HSE06 on r2SCAN geometries predicts that an O atom (bonded to 2 In and 1 Zn; 3.61 Å from the defect) at an O vacancy (charge +2; the missing O was bonded to 1 In, 2 Ga and 1 Zn; nearest metals Ga at 2.1 Å, Ga at 2.2 Å, In at 2.5 Å, Zn at 2.8 Å and Ga at 3.7 Å) in reduced-density amorphous InGaZnO$_{4}$ (ρ = 5.53 g cm⁻³) (remark: such values missed their lab check; a learned potential made the glass) has an electric quadrupole coupling constant C_Q of the O-17 nucleus of 4.95 MHz.